As2SSc6Se3 [C2] was studied in r2SCAN, where its bulk modulus B equals 90 GPa.